Calculated properties

formula & space group & case & method & remark & result \\
\hline
NbOBr3 & P-421m & - & HSE06+D3 & - & calculated widest DOS gap near the Fermi level E_F 3.135 eV; calculated E_gap (HOMO-LUMO) 3.135 eV \\
NaIBr₃(001) surface & P1̄, No. 2 & 16.1-Å-thick slab & r2SCAN & - & VBM depth below vacuum 6.8 eV \\
Ti₂RhN & R3̄m, No. 166 & - & HSE06 & doubtful: it includes the strain energy of another functional's geometry & formation energy from the elements -1.3 eV/atom \\
Ti₅In₂N₃ & R3̄m, No. 166 & Zn replacing In (Zn_In), 1/8 substitution & r2SCAN & - & DOS near E_F (about ±0.4 eV) 0.499 states/eV per atom \\
Al₃B₃P₄As₂ & P3m1, No. 156 & neutral vacancy on the As sublattice (V_As) (4-fold site), supercell size: 48 atoms & PBE0 & doubtful: the step to a band edge, which was taken from another method's bands, may not hold here & calculated widest DOS gap near the Fermi level E_F 0.796 eV; calculated E_gap (HOMO-LUMO) 0.796 eV \\
SrPdNiGa₅(010) surface & Imm2, No. 44 & 17.8-Å-thick slab & r2SCAN & - & calculated E_gap 0.0 eV \\
ordered Hf₀.₂₅Zr₀.₅Ti₀.₂₅SiO₄ & P4̄m2, No. 115 & - & LAK & - & median optical transition energy E_med 9.608 eV \\
η-manganese(II) nitride & - & - & PBEsol & not the ground state & V/N 9 Å^3/atom \\